We ran r2SCAN on the (110) face of orthorhombic B2NP (Pmc2_1) (5.0 Å thick) and found that its γ_surf is -0.3 J/m^2.
When a sheet of TaPdTe5 (Cmcm) (2 layers) is calculated with HSE06+D3(BJ), the near-Fermi-level density of states (DOS, window half-width ≈ 0.2 eV) is 0.239 states/eV per atom.
We ran PET-OMat-S (machine-learned potential) on orthorhombic Cu2GeSSe2 (Cmc2_1) (remark: without LO-TO splitting) and found that its top zone-centre optical mode is 299 1/cm.
When Hf6In2N (Fm-3m) is calculated with rMS-RPBEl, the formation energy from the elements is -0.5 eV per atom.
We ran r²SCAN+SOC on tetragonal intermetallic Rh3In (I4/mmm) and found that its near-Fermi-level density of states (DOS, window half-width ≈ 0.2 eV) is 0.922 states/eV per atom and its mean Fermi speed is 1.902 10⁵ m/s.
When the (100) face of tetragonal calcium cobalt palladium germanide (CaCoPdGe2) (I-4m2) (6.1 Å thick) is calculated with TASK (remark: doubtful), the maximum spin magnetic moment on a single atom is 1.346 μ_B.
We ran HSE06+D3 on monoclinic SbSeCl (C2/m) and found that its a is 12.72 angstrom, its unit-cell edge length b is 3.944 angstrom, its cell parameter along the c axis is 8.614 angstrom, its ρ is 4.627 g/cm^3, its average distance from each atom to its closest neighbor is 2.665 angstrom and its angle between the a and c axes of the conventional cell is 128.3 °.
We ran r²SCAN+D3(BJ)-ATM on an As-for-S substitution in monoclinic antimony sulfoiodide (C2/m) (site fraction 1/12) and found that its energy of substitution is 1.7 eV.